Calculated properties

With PET-MAD-S 1.6 (machine-learned potential), we obtain for Ca6SnSiNF (space group F-43m, cubic) a θD^el of 421.4 K.

With DFT-PBEsol, we obtain for Co7Ga3 (space group C2/m) (remark: without LO-TO splitting) a highest optical phonon frequency at Γ of 288 cm-1.